DFT results

Formula; Symmetry; System; Theory; Remark; Result
Ga6FeY2; -; (111) thin film, ~15 Å thick, indexed on the ordered crystal's axes; HSE06; -; "mean density of states in a window of roughly ±0.2 eV centred on EF 0.210 states/eV per atom; spin polarization near the Fermi level 17.59 %; maximum site-projected spin moment 2.805 μ_B"
InPdZr6; I4/mmm; (100) surface plane, t_film = 6.6 Å; r2SCAN; -; mean density of states in a window of roughly ±0.2 eV centred on EF 1.435 states/eV per atom
Sn4AgAuNi2; C2/m; (010) surface plane, t_film = 8.2 Å; HSE06; -; mean density of states in a window of roughly ±0.2 eV centred on EF 0.492 states/eV per atom
SnZr2; P4/nmm; (100) surface plane, t_film = 4.1 Å; HSE06; -; mean density of states in a window of roughly ±0.2 eV centred on EF 0.814 states/eV per atom
SnIn5Ag2; Cm; -; HSEsol; -; mean density of states in a window of roughly ±0.2 eV centred on EF 0.337 states/eV per atom
CaIn2Ir4Ge4; I-42m; (100) surface, 10.3 Å film; r²SCAN+D3(BJ); -; mean density of states in a window of roughly ±0.2 eV centred on EF 0.426 states/eV per atom
GaRhV2; I4/mmm; (100) surface plane, t_film = 10.3 Å; HSE06; -; mean density of states in a window of roughly ±0.2 eV centred on EF 0.494 states/eV per atom
Ta4NbMo5; P4/mmm; (101) surface, 9.4 Å film; HSE06; -; mean density of states in a window of roughly ±0.2 eV centred on EF 0.670 states/eV per atom
Ti4C2PSe; P-6m2; -; HSE06; -; mean density of states in a window of roughly ±0.2 eV centred on EF 0.297 states/eV per atom
RuTa2; P4/mmm; (110) surface plane, t_film = 6.7 Å; r2SCAN; doubtful; mean density of states in a window of roughly ±0.2 eV centred on EF 0.939 states/eV per atom
triiron silicide (Fe3Si); P6_3/mmc; (0001) surface plane, t_film = 8.1 Å; vdW-DF-C09; -; "mean density of states in a window of roughly ±0.2 eV centred on EF 1.169 states/eV per atom; spin polarization near the Fermi level -2.80 %; maximum site-projected spin moment 1.971 μ_B"
RhGeO4; Cmmm; -; r2SCAN; -; mean density of states in a window of roughly ±0.2 eV centred on EF 0.481 states/eV per atom
VRu3; P63/mmc; (0001) surface, 6.3 Å film; PBEsol; -; mean density of states in a window of roughly ±0.2 eV centred on EF 1.297 states/eV per atom
AlPd6La2; P-3m1; (10-10) surface plane, t_film = 9.9 Å; r2SCAN; -; mean density of states in a window of roughly ±0.2 eV centred on EF 0.428 states/eV per atom
MoPd2; Cmcm; (110) surface, 8.3 Å film; PBEsol; -; mean density of states in a window of roughly ±0.2 eV centred on EF 1.062 states/eV per atom
Ni2Pt; C2/m; -; LDA; -; "mean density of states in a window of roughly ±0.2 eV centred on EF 1.663 states/eV per atom; spin polarization near the Fermi level -61.67 %; maximum site-projected spin moment 0.675 μ_B"
NiTiGe2; P4/nmm; (100) surface plane, t_film = 5.5 Å; PBEsol; -; mean density of states in a window of roughly ±0.2 eV centred on EF 0.757 states/eV per atom
Al6Au3Co; P3m1; (11-20) surface plane, t_film = 8.5 Å; BEEF-vdW; -; mean density of states in a window of roughly ±0.2 eV centred on EF 0.325 states/eV per atom
Ti3MoN2; C2/m; (100) surface, 8.5 Å film; r2SCAN; -; mean density of states in a window of roughly ±0.2 eV centred on EF 0.592 states/eV per atom
SrMgAg; -; (100) film, about 9 Å thick (on the ordered crystal's own axes); LDA (VWN); -; mean density of states in a window of roughly ±0.2 eV centred on EF 0.564 states/eV per atom
Ba2Sr8Mg; C2/m; (001) surface, 8.7 Å film; HSE12s; -; mean density of states in a window of roughly ±0.2 eV centred on EF 1.295 states/eV per atom
AlTa; P6_3/mmc; -; HSE06; -; "mean density of states in a window of roughly ±0.2 eV centred on EF 0.346 states/eV per atom; Fermi-surface average of vF 7.267 10⁵ m/s"
Eu2O2S; P-3m1; -; PBEsol+SOC; -; "mean density of states in a window of roughly ±0.2 eV centred on EF 1.832 states/eV per atom; maximum site-projected spin moment 6.028 μ_B; maximum absolute m_orb over all atomic sites 0.960 μ_B"
FeAs4; C2/m; (001) surface plane, t_film = 9.3 Å; r2SCAN; -; mean density of states in a window of roughly ±0.2 eV centred on EF 0.480 states/eV per atom